DFT results

Within ωB97M-V/SMD//B3LYP-D4 with no outer waters, aqueous [Hf(C7H3NO4)(OH)2(H2O)2] (pentagonal bipyramidal, singlet, ligand bound by 2 carboxyl O and 1 ring N; ligand, in any protonation state: dipicolinate) is found to have a max. WBI(Hf–OH2) of 0.35.